We ran HSE on GdNb2O8Y in I-4m2 and found that its computed band gap is 5.6 eV.
When a (11-20) slab of NaHS (sodium hydrosulfide) in R3m (6.6 Å thick) is calculated with r2SCAN+D4, the computed band gap is 3.8 eV.
We ran HISS+SOC on a (11-20) slab of CdSe4TeZn4 in R3m (6.1 Å thick) and found that its computed band gap is 2.8 eV.
We ran HSE on a (001) film of In8Mg (thickness ~10 Å, Al replacing the outermost In atoms) and found that its computed band gap is 0.0 eV.
We ran r²SCAN on a (100) slab of GaRhV2 in I4/mmm (10.3 Å thick) and found that its computed band gap is 0.0 eV.
We ran HSE on a (001) film of Ge6NbTi2 (~14 Å slab cut parallel to {0001} of the hexagonal parent structure, with Hf occupying the outermost Ti sites) and found that its computed band gap is 0.0 eV.
When Rb3RhH6 in Fm-3m is calculated with HISS, the computed band gap is 5.2 eV.
We ran mTASK on AlIr2SrTa in I-4m2 and found that its computed band gap is 0.0 eV.
We ran HSE on a (010) slab of AlCoNb in Pnma (5.8 Å thick) and found that its computed band gap is 0.0 eV.
When CoFe4Ga2 in R-3m is calculated with PBEsol+DMFT, the computed band gap is 0.0 eV.
We ran HSE on a (001) slab of CuLa2NiPd in P21/m (14.0 Å thick) and found that its computed band gap is 0.0 eV.
When the (001) surface of La2NiAgZn in P21/m (20.7 Å film) is calculated with HSE, the computed band gap is 0.0 eV.
We ran r²SCAN on Hg2MgTe4Zn in R3m and found that its computed band gap is 0.3 eV.
When a (11-20) slab of LiSe2V in R3m (13.4 Å thick) is calculated with r²SCAN, the computed band gap is 0.4 eV.
When Pb5STe4 in C2/m is calculated with HSEsol+SOC, the computed band gap is 0.2 eV.
When the (10-10) surface of Ca3Ag3AsSb2 in P-62m (19.0 Å film) is calculated with DFT-LDA, the computed band gap is 0.0 eV.